DFT results

Ag8In3 (C2/m, No. 12), applied [100]–[010] shear of +1.2% by LDA -> density of states within about 0.4 eV of the Fermi energy 0.278 states/eV per atom
Zr8Rh2FeNi (P4212), -0.75% biaxial strain in the (001) plane by SG4 -> density of states within about 0.4 eV of the Fermi energy 1.177 states/eV per atom
TaW3Se6Te2 (P-6m2) by r2SCAN+D3(BJ) -> density of states within about 0.4 eV of the Fermi energy 0.256 states/eV per atom
Y6NbO12 (R-3, No. 148) by PBEsol -> density of states within about 0.4 eV of the Fermi energy 0.551 states/eV per atom
Ag2PF8 (C2/m, No. 12) by OFR2 -> density of states within about 0.4 eV of the Fermi energy 0.243 states/eV per atom
K2AgYb3S6 (C2/m, No. 12) by PBEsol (remark: doubtful: a missing or small moment may come from starting with too little spin, or none) -> density of states within about 0.4 eV of the Fermi energy 3.030 states/eV per atom
In3NAs2 (P3m1, No. 156), P = 4 GPa by LDA -> density of states within about 0.4 eV of the Fermi energy 0.120 states/eV per atom
W2IrRh3Al2 (Amm2, No. 38) by HSE06 -> density of states within about 0.4 eV of the Fermi energy 0.222 states/eV per atom